{"compound": "surface reaction OOH_ads → O₂_ads + H_ads on single-crystal Cu(111)", "method": "RPBE//rev-vdW-DF2", "barrier height from the adsorbed reactant to the transition state [eV]": 1.28}
{"compound": "surface reaction CH₃CO_ads → CH₂CO_ads + H_ads on single-crystal W(110)", "method": "RPBE//rev-vdW-DF2", "barrier height from the adsorbed reactant to the transition state [eV]": 0.50}
{"compound": "decomposition of chemisorbed or physisorbed AlH(CH₃)₂Cl to surface-bound Al(CH₃)₂Cl and H on Al/Ni-terminated NiAl(110)", "method": "RPBE//rev-vdW-DF2", "remark": "the saddle is mainly another motion than the bond's breaking", "barrier height from the adsorbed reactant to the transition state [eV]": 0.13}
{"compound": "the reaction SiH2Cl* → SiH2* + Cl* on Ru(0001)", "method": "r²SCAN+rVV10//rev-vdW-DF2", "remark": "the same calculation in rev-vdW-DF2 missed its lab check", "barrier height from the adsorbed reactant to the transition state [eV]": 0.32}
{"compound": "reaction iPr-amd* → CH3CH(CH3)NC(CH2)NCH(CH3)CH3* + H* on Ni/Si-terminated NiSi(111)", "system": "iPr-amd: N,N'-diisopropylacetamidinate", "method": "optB88-vdW//rev-vdW-DF2", "remark": "the same calculation in rev-vdW-DF2 missed its lab check", "barrier height from the adsorbed reactant to the transition state [eV]": 1.34}
{"compound": "MoO(NH)Cl₂* → MoOCl₂* + NH* on the Mo/N-terminated β-Mo₂N(001) surface", "method": "optB88-vdW//rev-vdW-DF2", "remark": "the same calculation in rev-vdW-DF2 missed its lab check", "barrier height from the adsorbed reactant to the transition state [eV]": 1.35}
{"compound": "reaction Rh(Me-amd)(CO)* → Rh(Me-amd)* + CO* on Rh(111)", "system": "Me-amd: N,N'-dimethylacetamidinate", "method": "RPBE//rev-vdW-DF2", "remark": "an earlier saddle may be higher; the top lies below the separated reactants or products", "barrier height from the adsorbed reactant to the transition state [eV]": 0.59}
{"compound": "the reaction Ir(acac)(CO)2* → Ir(CH3C(O)CHC(CH2)O)(CO)2* + H* on Si-terminated IrSi(011) (axes b < a < c)", "system": "acac: acetylacetonate", "method": "optB88-vdW//rev-vdW-DF2", "remark": "the same calculation in rev-vdW-DF2 missed its lab check", "barrier height from the adsorbed reactant to the transition state [eV]": 0.45, "transition-state energy relative to the gas-phase reactant [eV]": -2.19}
{"compound": "the reaction Pt(Cp)* → Pt(cyclo[CCHCHCHCH])* + H* on Si-terminated PtSi(011) (axes b < a < c)", "method": "rev-vdW-DF2", "remark": "this method missed its lab check; the barrier may be too low, as DFT didn't follow the whole path", "barrier height from the adsorbed reactant to the transition state [eV]": 0.84}
{"compound": "loss of one H from SiH₃OC(CH₃)(CHC(CH₃)(O))* to form SiH₂OC(CH₃)(CHC(CH₃)(O))* and H* on molybdenum (321)", "method": "rev-vdW-DF2", "remark": "this method missed its lab check; a lower, chelated state may have been missed; it probably has a faster way to split", "barrier height from the adsorbed reactant to the transition state [eV]": 0.19}
{"compound": "reaction chain-C6* → CCCC* + C2* on Si-terminated tetragonal WSi2(112)", "system": "chain-C6: a chain of bare carbon atoms", "method": "rev-vdW-DF2", "remark": "this method missed its lab check", "barrier height from the adsorbed reactant to the transition state [eV]": 2.35}
{"compound": "reaction Hf(NH3)CpCl2* → Hf(NH3)CpCl* + Cl* on Hf/N-terminated HfN(100)", "method": "rev-vdW-DF2", "remark": "this method missed its lab check; the program warned about an electronic state", "barrier height from the adsorbed reactant to the transition state [eV]": 0.43}
{"compound": "the reaction CH3CH2CHC* → CH3CHCHC* + H* on Ru/Si-terminated CsCl-type RuSi(110)", "method": "optB88-vdW//rev-vdW-DF2", "remark": "the same calculation in rev-vdW-DF2 missed its lab check", "barrier height from the adsorbed reactant to the transition state [eV]": 1.40}
{"compound": "cleavage of hydrogen from surface-bound H₂O, with OH and H both staying adsorbed, on CoSi₂(111) terminated by silicon", "method": "rev-vdW-DF2", "remark": "this method missed its lab check", "barrier height from the adsorbed reactant to the transition state [eV]": 0.38, "transition-state energy relative to the gas-phase reactant [eV]": 0.03}
{"compound": "the reaction CH3C(C)(CH3)NH2* → CH3C(C)(CH2)NH2* + H* on Co(0001)", "method": "r²SCAN+rVV10//rev-vdW-DF2", "remark": "the same calculation in rev-vdW-DF2 missed its lab check; the barrier may be too low, as DFT didn't follow the whole path", "barrier height from the adsorbed reactant to the transition state [eV]": 1.27}
{"compound": "fragmentation of COH* into surface-bound OH and C on the silicon/titanium-terminated (131) plane of C54 TiSi₂ (unit cell with a < b < c)", "method": "r²SCAN+rVV10//rev-vdW-DF2", "remark": "the same calculation in rev-vdW-DF2 missed its lab check; the surface itself rearranges", "barrier height from the adsorbed reactant to the transition state [eV]": 0.29}
{"compound": "the reaction HF* → F* + H* on Al-terminated γ-TiAl(110)", "method": "optB88-vdW//rev-vdW-DF2", "remark": "the same calculation in rev-vdW-DF2 missed its lab check", "barrier height from the adsorbed reactant to the transition state [eV]": 0.21, "transition-state energy relative to the gas-phase reactant [eV]": -0.06}
{"compound": "the reaction OH* → H* + O* on Al/Co-terminated CoAl(110)", "method": "rev-vdW-DF2", "remark": "this method missed its lab check", "barrier height from the adsorbed reactant to the transition state [eV]": 0.80}
{"compound": "the reaction Al(N(CH3)2)2(Cp)* → Al(N(CH3)2)2* + (Cp)* on Al-terminated Al3Ti(110)", "method": "RPBE//rev-vdW-DF2", "remark": "the barrier may be too low, as DFT didn't follow the whole path", "barrier height from the adsorbed reactant to the transition state [eV]": 0.39, "transition-state energy relative to the gas-phase reactant [eV]": -0.35}
{"compound": "cleavage of oxygen from surface-bound MoO₂I, with MoOI and O both staying adsorbed, on tetragonal MoSi₂(112) terminated by silicon", "method": "r²SCAN+rVV10//rev-vdW-DF2", "remark": "the same calculation in rev-vdW-DF2 missed its lab check; the surface itself rearranges; only an estimate, as no saddle converged", "barrier height from the adsorbed reactant to the transition state [eV]": 0.67}
{"compound": "surface reaction CNH_ads → CN_ads + H_ads on single-crystal Ni(111)", "method": "RPBE//rev-vdW-DF2", "barrier height from the adsorbed reactant to the transition state [eV]": 1.18}
{"compound": "cleavage of iodine from surface-bound SiI₃, with SiI₂ and I both staying adsorbed, on NbSi₂(10-12) terminated by silicon", "method": "optB88-vdW//rev-vdW-DF2", "remark": "the same calculation in rev-vdW-DF2 missed its lab check", "barrier height from the adsorbed reactant to the transition state [eV]": 0.07}
{"compound": "decomposition of adsorbed CF₃C(O)₂CHC(CF₃)O to adsorbed CHC(CF₃)O and adsorbed CF₃C(O)O on the Ir(211) surface", "method": "r²SCAN+rVV10//rev-vdW-DF2", "remark": "the same calculation in rev-vdW-DF2 missed its lab check", "barrier height from the adsorbed reactant to the transition state [eV]": 0.43}
{"compound": "(CH₃)₃CN* → CH₃C(CH₃)N* + CH₃* on the N-terminated ε-TaN(10-11) surface", "method": "RPBE//rev-vdW-DF2", "barrier height from the adsorbed reactant to the transition state [eV]": 1.16}